Computed values

compound & symmetry & theory & volume [Å³ per atom] \\
\hline
CaTiAu2Ge & I-4m2 & PET-OMat-S (machine-learned potential) & 20.5 \\